Calculated properties

[r²SCAN molecular dynamics] bare β-Si3N4(10-10) after 2 N → 3 O substitution at 0.8 nm⁻², recoil ejection of Si from the surface, Si given momentum along the outward surface normal, 3 Si-N and 1 Si-O bonds to the rest of the surface, Δz = 2.20 Å below the highest atom, 1.32 nm² cell, 0 K (remark: not checked against measurements): outward kinetic energy left to the Si once it has escaped (estimated after a recoil of 22.26 eV) = 0.74 eV, outward kinetic energy left to the Si once it has escaped (estimated after a recoil of 23.89 eV) = 2.89 eV